Simulation summary

Q: What does DFT (r2SCAN) give for cubic iridium (Ir) (space group No. 225) ((111) biaxial tension, equal in-plane strains, zero out-of-plane normal stress) (remark: not checked against measurements; in r2SCAN an instability sets in before the peak)?
A: The ideal biaxial strength (first maximum of the true stress) is 45.2 GPa, the biaxial engineering strain ε$_{peak}$ corresponding to the peak stress is 13 % and the ideal strength normalized by the biaxial modulus is 0.054.